DFT results

Q: What does r²SCAN+rVV10 give for C16H15FN2O4 in P-1?
A: The mean atoms-in-molecules (AIM) charge on C is 0.39 e, the mean atoms-in-molecules (AIM) charge on H is 0.13 e, the mean atoms-in-molecules (AIM) charge on O is -1.19 e, the mean atoms-in-molecules (AIM) charge on N is -1.34 e and the mean atoms-in-molecules (AIM) charge on F is -0.69 e.

Task: estimate the r²SCAN+U result for iron(II) ultraphosphate (FeP4O11) in P2_1/c.
Answer: nearest-neighbour P–O distance 1.45 angstrom and nearest-neighbour Fe–O distance 2.07 angstrom